cubic MgSe(100) on cubic Si(100), coincidence cell 2 was studied in r2SCAN+rVV10, where its shortest distance across the interface equals 2.46 Å and its dipole-induced potential shift at the interface equals -1.57 eV.
Pm-3m HfIr3(110) on Cm ScAl3N4(010) [wurtzite (11-20)] was studied in r2SCAN+rVV10, where its shortest distance across the interface equals 1.95 Å and its dipole-induced potential shift at the interface equals 1.26 eV.